Simulation summary

[PBEsol] Li3Cl2I (I4/mmm), (110) surface, 11.0 Å film: E_vac − E_VBM = 6.30 eV
[PBE] Ga6 S3 Se2 Te1, sheet (remark: doubtful): E_vac − E_VBM = 6.11 eV
[LAK] SnO2 (tin oxide), sheet: E_vac − E_VBM = 8.67 eV
[HSE06@PBE] Li2O (Fm-3m), (111) surface, 13.4 Å film: E_vac − E_VBM = 5.22 eV
[HSEsol] ordered W0.5Mo0.5Se2 (Pmmn), sheet, 1L nanosheet: E_vac − E_VBM = 5.67 eV
[r2SCAN] Ge1 S2 Se4 Sn2, sheet (remark: doubtful): E_vac − E_VBM = 6.02 eV
[PBE] monoclinic HfO2, (010) face, 10.4 Å thick: E_vac − E_VBM = 3.67 eV
[HSE06@PBE] zinc-blende BP (F-43m), (110) face, 11.3 Å thick: E_vac − E_VBM = 5.99 eV
[PBEsol] tetradymite-type Bi2Se2Te, sheet, 1L nanosheet: E_vac − E_VBM = 5.73 eV
[vdW-DF] Ta2O5 (tantalum oxide) (Cmmm), (010) face, 19.5 Å thick: E_vac − E_VBM = 5.57 eV
[r2SCAN] w-BN (P6_3mc), (11-20) face, 3.8 Å thick: E_vac − E_VBM = 6.46 eV
[r2SCAN] ordered Ga0.2Al0.8P (I-4m2), (100) face, 7.8 Å thick: E_vac − E_VBM = 5.96 eV